| Crystal | Space group | System | Theory | Remark | Result |
|---|---|---|---|---|---|
| trigonal AlGaInSb3 | P3m1 | - | PBEsol | - | formation enthalpy -0.08 eV atom⁻¹ |
| Ga3STe2 | - | two-dimensional crystal | HSE06@PBE | - | calculated electronic band gap 2.43 eV |
| tetragonal Ag2KS4Sb | I-42m | Mn replacing Ag (Mn_Ag), 1 in 8 | HSE06 | - | largest single-site spin moment (m_max) 4.396 Bohr magnetons |
| (11-20)-oriented rhombohedral GaInS3 surface | R3c | 6.4 Å film | PBE | doubtful: it includes the strain energy of another functional's geometry | surface energy σ 0.27 J/m² |
| (11-20)-oriented rhombohedral Ga2NP surface | R3m | 3.5 Å film | PBEsol | - | EA 3.34 eV |
| orthorhombic CrNbSe4 | Pmn21 | two-dimensional crystal, 2 layers | rev-vdW-DF2 | - | magnetic moment 0.41 μ_B/atom |
| monoclinic GaInSe2 | Cm | two-dimensional crystal, 1 layer | PBE0@PBE | - | calculated minimum direct energy gap 3.194 eV |
| monoclinic Ni3Sb2Sn2 | C2/m | - | PET-OMat-S (machine-learned potential) | - | bulk modulus K 98 GPa |